WVS4 (P-6m2, hexagonal), neutral Cu interstitial, periodic cell with 24 atoms | PBE+D3(BJ) | maximum host-atom displacement Δr_max: 0.212 Å
Mo2S3Se (P3m1), neutral S interstitial, 24-atom cell | PBE+D3(BJ) | maximum host-atom displacement Δr_max: 1.502 Å
1T-TiS2, neutral S self-interstitial, biaxial ε_∥ = +1% on (0001), 27 atoms/cell | rev-vdW-DF2 | maximum host-atom displacement Δr_max: 1.027 Å
hexagonal close-packed Y, neutral C interstitial, periodic cell with 36 atoms | PBEsol | maximum host-atom displacement Δr_max: 0.077 Å